Simulation summary

[LDA] thiogallate-type CdAl2S4: m_e* = 0.27 mₑ